{"compound": "cubic Cs2ThCl6", "space_group": "Fm-3m", "system": "(111) surface, 12.3 Å film", "method": "r²SCAN+rVV10", "E_vac − E_VBM [eV]": 7.4}
{"compound": "tetragonal HfTi3N4", "space_group": "I4/mmm", "system": "N-site B (B_N) (next to 1 Hf and 5 Ti), 1 in 16", "method": "DFT (r2SCAN)", "substitutional energy [eV]": 2.4}
{"compound": "tetragonal VPt12Pd3", "space_group": "P4/mmm", "system": "Pt-site Fe (Fe_Pt) (site 2 of 5), 4.17% Fe", "method": "DFT (r2SCAN)", "remark": "doubtful", "mean density of states in a window of roughly ±0.4 eV centred on EF [states/eV per atom]": 1.139}
{"compound": "NiAu2Zn", "system": "thin film exposing the (110) face, about 8 Å thick, with Ag for the outermost Au", "method": "TM", "mean density of states in a window of roughly ±0.2 eV centred on EF [states/eV per atom]": 0.502}
{"compound": "monoclinic Ge2SnF8", "space_group": "C2/m", "system": "two-dimensional (2D) nanosheet, 1 layer", "method": "r²SCAN+rVV10+SOC", "mh* (harmonic average over directions) [m₀]": 2.539}
{"compound": "cubic OsGe", "space_group": "P213", "method": "DFT (r2SCAN)", "remark": "doubtful", "electron effective mass m* [m₀]": 2.55}
{"compound": "Ta5Mn4Rh", "space_group": "P4/mmm", "system": "(110) surface, 8.5 Å film", "method": "r²SCAN+rVV10", "remark": "doubtful: it includes the strain energy of another functional's geometry", "surface energy [J m-2]": 3.2}
{"compound": "tetragonal Ca2Cu4Zn3Al", "space_group": "P-4m2", "system": "neutral vacancy on the Ca sublattice (V_Ca), 30-atom cell", "method": "DFT (PBEsol)", "mean density of states in a window of roughly ±0.4 eV centred on EF [states/eV per atom]": 0.433}
{"compound": "CdHg5Se6", "space_group": "P31m", "method": "DFT (r2SCAN)", "density [g/cm^3]": 7.430, "average nearest-neighbor distance [Å]": 2.672, "length of lattice vector a [Å]": 7.572, "lattice parameter c [Å]": 7.153, "Cd–neighbour distance averaged over the 4 closest atoms [Å]": 2.663, "Hg–neighbour distance averaged over the 4 closest atoms [Å]": 2.682}
{"compound": "trigonal La2Ir", "space_group": "P-3m1", "system": "neutral H at an interstitial site (H_i), 27-atom cell", "method": "SCAN+rVV10", "mean density of states in a window of roughly ±0.4 eV centred on EF [states/eV per atom]": 0.714}
{"compound": "orthorhombic La3AgN", "space_group": "Cmcm", "system": "neutral vacancy on the La sublattice (V_La) (14-fold site), 30-atom cell, from the pure elements", "method": "PET-OMAD-S (machine-learned potential)", "ΔEf [eV]": 1.4}
{"compound": "Ag8Ge", "space_group": "I4/mmm", "system": "(100) surface, 17.2 Å film", "method": "hybrid DFT (HSE06)", "work function φ [eV]": 4.0}